DFT results

rutile tin dioxide (P42/mnm), gallium atom occupying a tin lattice site complexed with a fluorine atom occupying an oxygen lattice site, charge +1, spin 1/2, about Cs symmetry, nucleus: Sn with 6 O at 2.05 to 2.10 Å, 4.71 Å from the atom with the most spin, mean of 2 alike by HSE06 (remark: the isotropic part lacks core polarization) => ¹¹⁹Sn isotropic hyperfine parameter 19.9 MHz, anisotropic ¹¹⁹Sn hyperfine coupling constant b (A∥ = a + 2b) -1.25 MHz